DFT results

At the PBEsol+D3(BJ) level, GaIn5P3As3 (space group P3m1) shows a mean atomic volume of 25.0 Å³ per atom.
According to SevenNet-0 (machine-learned potential), NbWO5 (space group Amm2) (+1.2% biaxial strain in the (001) plane) has an E_strained − E_unstrained of 4.966 meV/atom and an average in-plane stress (σ_xx + σ_yy)/2 (tensile > 0) of 4.569 GPa.
At the MACE-MPA-0+D3(BJ) (machine-learned potential) level, SnPtS2Se2 (space group Pm) (+1.2% uniaxial strain along [010]) shows a mean atomic volume of 21.8 Å³ per atom.
According to HSE06@PBE, an isolated sheet of In6Te3SeS2 has a calculated E_g of 1.89 eV.
According to MACE-MPA-0 (machine-learned potential), an isolated sheet of Bi2ScIn3Sb2Te12 (+1.5% biaxial strain in its plane) has an E_strained − E_unstrained of 2.933 meV/atom and a mean in-plane stress (σ_xx + σ_yy)/2 (negative in compression) of 0.930 N/m.
According to PBE0@PBE, arsenic pentafluoride (AsF5) (space group I4/m) (-1.6% biaxial strain in the (001) plane) has a calculated E_g of 6.84 eV.
According to HSE06@PBE, LaZnPO (space group P4/nmm) (+1% biaxial strain in the (100) plane) has a calculated E_g of 1.45 eV. Experiment gives unstrained LaZnPO (P4/nmm) a band gap of 1.5 eV (approximate).
At the PBEsol level, CdZnSSe (space group P3m1) (-1.6% uniaxial strain along [0001]) shows a mean atomic volume of 23.4 Å³ per atom.
At the PET-OMat-S (machine-learned potential) level, LiYTe2 (space group R-3m) shows a minimum optical phonon frequency ω_min at the Γ point (imaginary modes negative) of 87.78 1/cm.
At the PBE level, SiGe3O8 (space group C2/m) shows a density ρ of 5.540 g cm⁻³, a mean nearest-neighbor separation of 1.847 Å, a unit-cell parameter a of 8.837 Å, a unit cell dimension b of 5.722 Å, a unit-cell parameter c of 4.434 Å and an interaxial angle β in the conventional cell of 90.15 deg.
At the PBEsol level, InGaAlP3 (space group Imm2) shows a minimum optical phonon frequency ω_min at the Γ point (imaginary modes negative) of 71.60 1/cm, a mean high-frequency relative permittivity of 9.996 and an orientationally averaged refractive index in the long-wavelength limit of 3.162.
According to PBEsol, InAlN2 (space group P3m1) (-1% uniaxial strain along [0001]) (remark: doubtful) has a mean high-frequency relative permittivity of 6.278.
At the HSE06@PBE level, InGaSe2 (space group R3m) (remark: doubtful: the step to a band edge, which was taken from another method's bands, may not hold here) shows a calculated minimum direct energy gap of 0.743 eV.
At the PBE+D3(BJ) level, LiAgF2 (space group Pmn21) shows a mean atomic volume of 13.1 Å³ per atom.
According to PBE, InGa2AlS6 (space group R3) has an E_form of -0.62 eV atom⁻¹.
At the PBEsol level, Ga7AlSb8 (space group Pmm2) (-2.4% biaxial strain in the (001) plane) shows a mean atomic volume of 27.9 Å³ per atom.